Calculated properties

| formula | symmetry | case | functional | electronic DOS in a window of about ±0.4 eV centered on the Fermi energy [states/eV per atom] |
|---|---|---|---|---|
| Sc5SbBi4 | Immm | neutral vacancy on the bismuth sublattice (site 1 of 2), 30-atom simulation cell | r²SCAN+SOC | 0.316 |
| Ti5Sn3 | P63/mcm | lutetium substitutional on titanium (8-fold site), 1-in-20 replacement | SCAN+rVV10 | 0.857 |
| SrZr2Pt2 | I4/mmm | neutral platinum self-interstitial, 25-atom simulation cell | DFT-PBEsol | 0.560 |
| ordered YGa0.75Al0.25 | Pmm2 | neutral interstitial xenon, 32-atom simulation cell | DFT (r2SCAN) | 0.635 |
| MgScCu2 | Fm-3m | Sn substituting for Mg, 1 in 8 | DFT (r2SCAN) | 0.535 |
| BaAu3Si | P4/nmm | - | AM05 | 0.421 |
| HfZr3N | Pm-3m | - | HSEsol | 0.702 |
| La2AuGa7 | P-4m2 | silver substitutional on gold, 1-in-4 replacement | r²SCAN+SOC | 0.273 |